Calculated properties

ScPt(110) [Pm3̄m] grown on YPtSb(110) [F4̄3m] / r2SCAN+rVV10 (remark: this method failed a lab check: work of separation) / work of separation 2.31 J/m²
Al₂O₃(0001) [R3̄c] grown on NaBr(110) [Fm3̄m] / r2SCAN+rVV10 / work of separation 1.01 J/m² / shortest distance across 2.29 Å / interface dipole -0.284 eV
GeSe(100) [Pnma] grown on MoTe₂(0001) [P6₃/mmc] / r2SCAN+rVV10 / work of separation 0.360 J/m² / shortest distance across 3.55 Å / interface dipole 0.0622 eV
MoTe₂(0001) [P6₃/mmc] grown on TeO₃(0001) [R3̄c] / r2SCAN+rVV10 / work of separation 0.830 J/m² / shortest distance across 1.87 Å / interface dipole -2.23 eV
La₂O₃(0001) [P3̄m1] grown on HfO₂(111) [Fm3̄m] / r2SCAN+rVV10 / work of separation 1.41 J/m² / shortest distance across 1.95 Å / interface dipole -1.11 eV
GaN(100) [F4̄3m] grown on BiF₃(010) [Pnma] / r2SCAN+rVV10 / work of separation 2.83 J/m² / shortest distance across 1.87 Å / interface dipole 1.17 eV
P63/mmc Tl(0001) on P-3m1 Ti2O(0001) / r2SCAN+rVV10 / work of separation 2.28 J/m² / shortest distance across 2.84 Å / contact potential -0.964 eV
Al(111) [Fm3̄m] grown on NiWO₄(120) [P2/c] / r2SCAN+rVV10 (remark: this method failed a lab check: work of separation) / work of separation 1.02 J/m²